First-principles data

formula & symmetry & case & theory & remark & formation energy [eV] \\
\hline
Ti$_4$Pd$_4$Zn & I4/mmm, no. 139 & neutral vacant Pd site (VPd), 27-atom supercell, referenced to the pure elements & PET-OMAD-S (machine-learned potential) & - & 2.39 \\
BaPdZnAl & R3m & neutral Pd-on-Al antisite, 32-atom cell, from the pure elements & optB88-vdW & doubtful: it includes the strain energy of another functional's geometry & -0.07 \\
AgAu2InSb2 & P-4m2 & neutral Au vacancy, 24-atom cell, from the pure elements & HSE06 hybrid DFT & doubtful: it includes the strain energy of another functional's geometry & 0.54 \\
Mg$_2$Cd$_4$S$_3$Se$_3$ & P2/m, no. 10 & neutral F interstitial (F$_{\mathrm{i}}$), 24-atom supercell, referenced to the pure elements & SevenNet-l3i5 (machine-learned potential) & - & -2.08 \\
IrCuO$_4$ & I4$_1$md, no. 109 & neutral Cu antisite on the Ir site (CuIr), 24-atom supercell, referenced to the pure elements & DFT (PBEsol) & - & 2.94 \\
ScBi$_2$S$_4$Br & C2/m, no. 12 & neutral S antisite on the Bi site (SBi), 48-atom supercell, referenced to the pure elements & MACE-MPA-0 (machine-learned potential) & - & 2.55 \\
MgHfAl$_2$ & P4/mmm, no. 123 & neutral vacant Al site (VAl), 32-atom supercell, referenced to the pure elements & DFT (PBEsol) & doubtful & 1.91 \\
Al₃GaInN₅ & Imm2 & neutral gallium antisite on the indium site, 50-atom supercell, elemental reference states & HSE06 hybrid DFT & - & -1.47 \\